First-principles data

With HSE06 ΔSCF on r2SCAN+rVV10 geometries, we obtain for a surface Hf atom (bonded to 6 O, and to Br of the adsorbate; 1.6 Å below the adsorbate-free surface's top heavy atom; one of 3 alike) beside reacted SiBr4 (split into Br3Si (on Hf and O) and Br (on Hf)) on hydroxylated m-HfO$_{2}$($\bar{1}$11) with terminal and bridging OH coverages of 2.3 and 2.3 nm⁻² (coverage 0.76 per nm²) (remark: its lab check passed, but had no case like this; its calibration, in a metal, may not carry over; other products may be lower; less sure for a transition metal in a compound) a binding energy E$_{b}$ of the hafnium 4f7/2 level with respect to the vacuum level of the surface without adsorbates (calibrated to one measured line) of 21.61 eV.